1. Ca3FeN3 in Cmcm: DFT (PBEsol) cell volume per atom 14.7 A^3/atom
2. tetragonal La₄InTe₃(1 0 0) slab in I4/mmm, tetragonal, thickness t = 12.8 Å: hybrid DFT (HSE06) average DOS within approximately ±0.2 eV of the Fermi level 0.318 states/eV per atom